- Sn4Si3GeO16 (Imm2): r²SCAN+rVV10 (remark: doubtful: the cell and its end members may not have kept one structure) enthalpy of mixing ΔH_mix from the Immm end members SnGeO4 and SnSiO4 -5.991 meV/atom